formula & symmetry & theory & net magnetization [μB per atom] \\
\hline
rhombohedral ScBN$_2$ & R$\bar{3}$m, #166 & r2SCAN meta-GGA & 0.0 \\